Computed values

V_O + 2H near the interface of a-Al₂O₃ on bixbyite In₂O₃(001) (z = 5.2 Å into amorphous Al₂O₃, with z = 0 at interface 1) was studied in HISS (remark: one site in one model; the passivant doesn't stay bonded at the defect; includes a wider rearrangement of the stack; the same calculation in HSE06 missed its lab check), where its ε(+4/+2) − E_VBM of bixbyite In₂O₃ equals 2.95 eV.